First-principles data

[PBEsol] a single Pd adatom at a close-packed step of V(110) (remark: the same calculation in r2SCAN+rVV10 missed its lab check on metal adatoms): adsorption energy at the step foot, relative to the free atom (negative = bound) = -5.651 eV
[PBEsol] single Cr adatom at a type-A step edge (square microfacet) of Pt(111) (remark: the same calculation in r2SCAN+rVV10 missed its lab check on metal adatoms): adsorption energy at the step foot, relative to the free atom (negative = bound) = -4.886 eV
[r2SCAN+rVV10] single Cr adatom at a type-A step edge (square microfacet) of Au(111) (remark: this method missed its lab check on metal adatoms): adsorption energy at the step foot, relative to the free atom (negative = bound) = -3.293 eV